Calculated properties

Within r2SCAN+rVV10, a (210) slab of thiospinel CoRh₂S₄ in Fd3̄m, cubic (remark: may be polar) is found to have an E_surf of 1.38 J/m2.
Within r2SCAN+rVV10, Ca2In4As3P in P3m1 is found to have a bulk elastic modulus of 57 GPa.
rhombohedral Rh₃VO₆ in R3, rhombohedral (temperature: 300) was studied in r2SCAN+U (remark: without scattering by spins), where its lattice thermal conductivity along the most conductive direction at room temperature (BTE, r2SCAN+U) equals 37.89 W m⁻¹ K⁻¹, its κ_l,avg (300 K, isotopically pure, BTE, r²SCAN+U) equals 37.05 W m⁻¹ K⁻¹, its BTE-calculated LTC along the a axis at room temperature using r2SCAN+U equals 36.61 W m⁻¹ K⁻¹, its b-axis lattice thermal conductivity κ_l at room temperature from Boltzmann transport theory at the r²SCAN+U level equals 36.61 W m⁻¹ K⁻¹ and its κ_ph ∥ c (300 K, BTE, r2SCAN with Hubbard U) equals 37.89 W m⁻¹ K⁻¹.
Within rev-vdW-DF2, rhombohedral Pm₂BiI₂ in R3̄m, rhombohedral (remark: 4f moments left out) is found to have a total magnetic moment per atom of 0.00 μ_B/atom.
Within DFT-r2SCAN, cubic Sr₃CaO₄ in Pm3̄m, cubic is found to have an E_form of -3.00 eV atom⁻¹.
Within DFT-r2SCAN, pyrite-type CdSe₂ in Pa3̄, cubic (carriers: holes, per-atom: 0.05) is found to have a r2SCAN superconducting transition temperature at a doping of 0.05 holes per atom of 0.0 K, a T_c (anisotropic, r2SCAN, 0.05 holes/atom) of 0.0 K, a λ (r2SCAN, 0.05 holes/atom) of 0.15 and a r2SCAN ω_ln for hole doping of 0.05 per atom of 12.3 meV.
rhombohedral NaSbTeSe in R3m, rhombohedral (temperature: 900, bands: hse06, carriers: holes, doping: 19) was studied in phonons at Γ and the response to a field (r2SCAN+rVV10), where its low-frequency dielectric constant used as input to AMSET equals 73.7 and its effective phonon energy for polar optical scattering equals 22 meV.
orthorhombic barium titanium oxide was studied in G0W0@r2SCAN, where its calculated smallest vertical QP gap minus fundamental QP gap (G₀W₀ without e–h interaction) equals 0.46 eV.
Within Boltzmann equation in r2SCAN, with Nd's mass set to 45, orthorhombic NdBiTeO₆ in P2₁2₁2₁, orthorhombic (temperature: 300, mass of: Nd, mass: 45.0) is found to have a relative coherence contribution to the lattice thermal conductivity at room temperature (BTE, r2SCAN, one element's mass changed) of 22.78 %, a Γ_4ph/Γ_total of heat-carrying phonons at room temperature (r2SCAN, BTE, mass of one element changed) of 7.8 %, a phonon mean free path at 50% cumulative lattice thermal conductivity at room temperature (BTE, r2SCAN, one element's mass changed) of 34.9 nm, a BTE-calculated LTC along the a axis at room temperature using r2SCAN with one element assigned a different mass of 1.88 W m⁻¹ K⁻¹, a r2SCAN lattice thermal conductivity κ_lat in the b direction at room temperature from the Boltzmann transport equation with one element's mass altered of 1.79 W m⁻¹ K⁻¹ and a c-axis lattice thermal conductivity at room temperature from the Boltzmann transport equation in r2SCAN with the atomic mass of one element altered of 1.87 W m⁻¹ K⁻¹.
TlCuHfS3 in Pnma was studied in AMSET without the carriers' screening of phonons (r2SCAN's bands fitted to HSE06's, with spin-orbit coupling), where its μ_n at 900 K from AMSET equals 2 cm²/Vs, its maximum n-type power factor at 900 K (AMSET) equals 6.2 μW/(cm K²), its AMSET thermopower at n = 10¹⁹ cm⁻³ and T = 900 K equals -519 uV/K, its peak n-type ZT at 900 K with an assumed lattice thermal conductivity equals 0.44, its AMSET-calculated n-type mobility at 900 K along the axis with the second-highest mobility equals 0.0 cm²/Vs and its intrinsic electron–polar-phonon scattering rate at 900 K equals 688.1 per ps.
Within Eliashberg theory (on r2SCAN's linear response, with PBEsol's spin-orbit correction), hexagonal SrTh₃Si₈ in P6/mmm, hexagonal (spin-orbit: if heavy) is found to have a clean-limit coherence length (r2SCAN, with any SOC correction) of 174 nm, a relative spread of the superconducting gap over the Fermi surface (r2SCAN, with any SOC correction) of 32 % and a λ⟨ω²⟩ (r2SCAN, with any SOC correction) of 418 meV².
Within DFT-HSE06, rhombohedral La₃MoO₆ in R3̄, rhombohedral is found to have a phonon MFP at 50% of cumulative κ_L at room temperature from the HSE06 Boltzmann transport equation of 96.1 nm and a 4ph share of heat-carrying phonon scattering at room temperature in HSE06 of 3 %.